Calculated properties

Formula, Space group, Case, Theory, Remark, Result
SiCl2F2* → SiClF2* + Cl* on Si-terminated ZrSi2(021) (c < a < b), -, -, harmonic transition-state theory on r2SCAN+rVV10//rev-vdW-DF2, the same calculation in rev-vdW-DF2 missed its lab check on barriers; DFT didn't follow the whole path, "base-10 logarithm of the forward reaction rate constant in s⁻¹ at 200 °C 8.7; base-10 logarithm of the forward reaction rate constant in s⁻¹ at 300 °C 9.3; base-10 logarithm of the forward reaction rate constant in s⁻¹ at 400 °C 9.7; common logarithm of the rate constant of the back reaction in s⁻¹ per site, at 300 °C and unit coverages -4.4; log10 of the reactive sticking coefficient at 300 °C -4.3"
gaseous ScCl2(NMe2)⁺, -, "doublet, cation of: dichloro(dimethylamido)scandium", ωB97X-D3(BJ), -, distance from central Sc to ligand Cl 2.225 Å; scandium–nitrogen distance 2.178 Å; angle between two Sc–Cl bonds 124 °; smallest angle subtended at scandium by its chlorine and nitrogen neighbours 109 °; largest ∠Cl–Sc–N 110 °
hexagonal TaN, P-6m2, Sb on the N site, DFT (r2SCAN), -, "Sb Bader charge -0.72 e; Sb site moment, m(Sb) 0 μB; relaxation volume ΔV_rel 21.4 Å^3; shortest Sb-Ta interatomic distance 2.44 Å; shortest Sb-N interatomic distance 2.97 Å"
amorphous Ga2O3, -, "O atom (bonded to 4 Ga; 3.67 Å from the defect) at an O vacancy holding one H (charge -1; as H on metal; the missing O was bonded to 3 Ga; nearest metals Ga at 1.5 Å, Ga at 1.7 Å, Ga at 2.0 Å, Ga at 3.1 Å and Ga at 3.3 Å)", DFT (r2SCAN), such values missed their lab check; a learned potential made the glass; metals trap two of the electrons, ¹⁷O quadrupolar coupling constant C_Q 1.44 MHz; ηQ 0.53